Q: What does WC give for a neutral Pd vacancy in Pd3TlH [Pm-3m] (40-atom cell)?
A: The electronic DOS in a window of about ±0.4 eV centered on the Fermi energy is 0.158 states/eV per atom.